Compound	Case	Method	Remark	Quadrupole coupling C_Q of ⁶⁷Zn [MHz]
amorphous In-Ga-Zn oxide (In:Ga:Zn = 2:2:1)	Zn atom (bonded to 4 O at 1.95 to 2.04 Å), defect-free, quenched sample 4	HSE06 on r2SCAN geometries	such values missed their lab check; a learned potential made the glass	-4.5
amorphous InGaZnO4 of low density (5.24 g/cm³)	Zn atom (bonded to 5 O; 2.73 Å from the defect) at interstitial H (charge -1; as H on metal; nearest metals Ga at 1.5 Å, Zn at 2.7 Å, Ga at 2.8 Å, Ga at 3.0 Å and In at 3.0 Å)	LAK on r2SCAN geometries	such values missed their lab check; a learned potential made the glass; usually not the lowest form at this charge	-21.1